NaSrP in P-62m | HSE06 | computed minimum direct band gap 2.04 eV | computed Eg^SOC 2.03 eV